DFT results

Q: What does r2SCAN give for tetragonal Ti₄Ni₄Si₇ in I4/mmm?
A: The computed bandgap is 0.0 eV.

Q: What does DD-r2SCANH with spin-orbit coupling give for triclinic Li₂Mo₃S₄ in P1?
A: The computed bandgap is 2.1 eV.

Task: estimate the HSE06 result for orthorhombic AuAsI in Cmcm.
Answer: computed bandgap 0.0 eV

Q: What does DD-r2SCANH with spin-orbit coupling give for monoclinic YMoN₃ in C2/c?
A: The computed bandgap is 3.2 eV.

Task: estimate the r2SCANh result for Ga2GeTe in I-42d.
Answer: computed bandgap 1.2 eV

Task: estimate the DD-r2SCANH with spin-orbit coupling result for monoclinic AgRhS₂ in P2₁/m.
Answer: computed bandgap 1.4 eV

Q: What does HSE06 give for tetragonal MgAs₂O₄ in P4₂/mbc?
A: The computed bandgap is 4.2 eV.

Q: What does HSE06 give for La3MgAlS7 in P63?
A: The computed bandgap is 3.4 eV.

Q: What does HSE06 give for rhombohedral As₂Te₂Se in R-3m?
A: The computed bandgap is 0.7 eV.
In experiments on As2Te2Se (amorphous), the optical gap is 0.83 eV (298 K, photon energy where absorption coefficient is about 8 cm-1, optical transmission).

Q: What does HSE06 give for sulvanite-type Cu₃VSe₄?
A: The computed bandgap is 1.8 eV.

Task: estimate the HSE06 result for orthorhombic In₂Ga₃As₃S₃ in Pmm2.
Answer: computed bandgap 1.6 eV

Q: What does HSE06 give for orthorhombic Ba₂NbF₈ in Pnma?
A: The computed bandgap is 3.4 eV.

Task: estimate the HSE06 result for orthorhombic HgS₂ in Pbca (non-spin-polarized).
Answer: computed bandgap 1.8 eV

Q: What does HSE06 give for In2AlSb3 in I-4m2?
A: The computed bandgap is 0.8 eV.

Q: What does r2SCAN give for monoclinic NaMgBO₃ in C2/c?
A: The computed bandgap is 4.6 eV.

Task: estimate the r2SCAN result for cubic CsAlO₂ in Fd-3m.
Answer: computed bandgap 5.4 eV

Task: estimate the r2SCAN+rVV10 result for tetragonal CuAl₃P₂Se₂ in P-4m2.
Answer: computed bandgap 1.2 eV

Q: What does HSE06 give for triclinic Lu₈FeGe₃O₂₀ in P1?
A: The computed bandgap is 2.4 eV.

Task: estimate the HSE06 result for (XeF2)8(PF5)(IF5)7 in I4.
Answer: computed bandgap 4.7 eV

Task: estimate the DD-RSH-CAM with spin-orbit coupling result for InAlSb2 in P-4m2.
Answer: computed bandgap 1.1 eV

Q: What does G0W0 with spin-orbit coupling give for monoclinic ZrGe₂O₆ in C2/c?
A: The computed bandgap is 7.1 eV.

Task: estimate the DD-RSH-CAM with spin-orbit coupling result for beta-CsBiS₂.
Answer: computed bandgap 2.7 eV
In the lab, it shows a band gap of 1.43 eV (β, CsSbS2 type).

Task: estimate the HSE06+D3 result for orthorhombic WO₂F₂ in Pmc2₁.
Answer: computed bandgap 4.0 eV

Task: estimate the evGW0 result for monoclinic Ru₂SeS₃ in P2₁.
Answer: computed bandgap 0.9 eV